DFT results

Crystal, Symmetry, System, Method, Mean outward shift of the defect site's first shell of neighbours [Å], Largest shift of a host atom [Å]
Zr2GeSiO8, I-4, "neutral Zr vacancy (site 2 of 2), 24-atom cell", GGA-PBEsol, 0.204, 0.479